{"compound": "CdZnGeSe4", "space_group": "I-4", "method": "PBEsol+D3", "calculated band gap [eV]": 0.88}